Computed values

According to a mean-field microkinetic model on rev-vdW-DF2 (worse than guessing on published processes), thermal ALD of Mo on Mo(111) using CpMo(CO)2(NO) followed by O2 (doses: 10 Pa for 2 s then 100 Pa for 10 s, with 5 s purges) (remark: this model missed its lab check; the growth of metal is probably false, as such processes give oxides; the precursor already loosens a ligand as it lands; the model has no sink for the precursor's carbon, so any that stays limits growth; saturation is unsure, as dense layers rebuild the surface; no growth of Mo, with solid MoO2 favoured; that may be false, as this functional puts deposition too far uphill) has a net Mo deposition per ALD cycle at 100 °C of 0.00 atoms/nm² and a net Mo deposition per ALD cycle at 200 °C of 0.00 atoms/nm².